Simulation summary

Compound	System	Method	Remark	F 1s BE (vs. E_vac of the adsorbate-free surface, one-point calibration to experiment) [eV]
HfO₂ (amorphous, 6.7 surface F per nm²)	F atom (bonded to W; one of 3 alike) of intact adsorbed WF6, coverage 0.84 per nm²	PBEsol ΔSCF on r²SCAN+rVV10 geometries	its lab check passed, but had no case like this; one small patch, and a learned potential made the glass; the surface is metastable, as it has a lower form; a bond of the surface opens	690.80